When Au₂BiK₄P (Amm2) is calculated with HSE06 hybrid DFT, the cell volume per atom is 33 Å3/atom.